Computed values

When the reaction CH3CHCH* → CH3CCH* + H* on Ir(100) is calculated with rev-vdW-DF2, the d(C–H) at the transition state for the bond being cleaved is 1.41 Å, the modulus of the imaginary harmonic frequency of the transition structure on a rigid slab is 618 cm^-1, the transition-state net Bader charge of the adsorbate is -0.26 e and the change in forward activation energy on including zero-point energy is -0.10 eV. We ran rev-vdW-DF2 on the reaction CH3CH2OH* → CH3CHOH* + H* on Mo(110) precovered with 2.7 CH2CHCH2 per nm² (1.12 nm² cell) and found that its d(C–H) at the transition state for the bond being cleaved is 1.48 Å, its modulus of the imaginary harmonic frequency of the transition structure on a rigid slab is 1068 cm^-1, its transition-state net Bader charge of the adsorbate is -0.39 e and its change in forward activation energy on including zero-point energy is -0.18 eV. When adsorbed CH3CH → adsorbed CH3C + adsorbed H on θ-CuAl2(101) with Al/Cu termination is calculated with rev-vdW-DF2, the d(C–H) at the transition state for the bond being cleaved is 1.74 Å, the modulus of the imaginary harmonic frequency of the transition structure on a rigid slab is 959 cm^-1, the transition-state net Bader charge of the adsorbate is -1.52 e and the change in forward activation energy on including zero-point energy is -0.12 eV. We ran rev-vdW-DF2 on the reaction Ni(iPr-amd)* → Ni(CH3CH(CH3)NC(CH3)NC(CH3)CH3)* + H* on Al-terminated NiAl(100) (iPr-amd: N,N'-diisopropylacetamidinate) (remark: the barrier may be too low, as DFT didn't follow the whole path) and found that its d(C–H) at the transition state for the bond being cleaved is 1.57 Å, its modulus of the imaginary harmonic frequency of the transition structure on a rigid slab is 811 cm^-1, its transition-state net Bader charge of the adsorbate is -3.41 e and its change in forward activation energy on including zero-point energy is -0.14 eV.